DFT results

Crystal  Space group  System  Method  Remark  Si-29 contact hyperfine constant [MHz]  Anisotropic part b of the silicon-29 hyperfine interaction (where A∥ = a + 2b) [MHz]
β-Si3N4  -  antimony at the nitrogen position (SbN), charge +1, spin 1/2, on the N site with 3 Si at a mean 1.74 Å, about Cs symmetry, nucleus: Si with 4 N at 1.70 to 1.84 Å, 4.99 Å from the atom with the most spin  DD-PBE0 on HSE06 geometries  this charge is never the stable one; the isotropic part lacks core polarization  -12.1  -0.95
diamond cubic Si  Fd-3m  interstitial Co, charge +1, spin 1, about Td symmetry, nucleus: Si with 4 Si at 2.35 to 2.36 Å, 4.73 Å from the atom with the most spin, mean of 4 alike  DFT-HSE06  the isotropic part lacks core polarization  0.47  -0.15
4H-SiC  -  nitrogen interstitial paired with an oxygen interstitial (N(i)–O(i)), 4H polytype, charge +2, spin 1/2, about Cs symmetry, nucleus: Si with 4 C at 1.86 to 1.97 Å, 2.81 Å from the atom with the most spin, mean of 2 alike  DFT-HSE06  the isotropic part lacks core polarization  -42.6  -9.31
Si2N2O  Cmc2_1, No. 36  copper at the silicon position (CuSi), charge -1, spin 1, about C1 symmetry, nucleus: Si with 1 O at 1.64 Å and 3 N at 1.69 to 1.74 Å, 3.08 Å from the atom with the most spin  DFT-HSE06  the isotropic part lacks core polarization  -2.81  -0.95
low quartz (SiO2)  -  carbon at the silicon position paired with phosphorus at the silicon position (CSi–PSi), charge 0, spin 1/2, about C1 symmetry, nucleus: Si with 4 O at 1.61 to 1.62 Å, 2.89 Å from the atom with the most spin  DFT-HSE06  this charge is never the stable one; the isotropic part lacks core polarization  -9.35  -1.84
zincblende Si0.5Ge0.5  -  nitrogen at the silicon position (NSi), an ordered alloy, charge 0, spin 1/2, about Td symmetry, nucleus: Si with 4 Ge at 2.39 to 2.44 Å, 2.44 Å from the atom with the most spin, mean of 12 alike  DD-PBE0 on HSE06 geometries  rough, as it's sensitive to the k-mesh; the isotropic part lacks core polarization  -5.72  -0.87